Simulation summary

formula, symmetry, theory, elastic stiffness constant C33 [GPa], elastic stiffness constant C44 [GPa], elastic stiffness constant C66 [GPa], experimental value
rock-salt LiBr, Fm-3m, RPBE, 32.7, 18.0, 18.0, "C44 19.1 GPa (single crystal, 298 K)"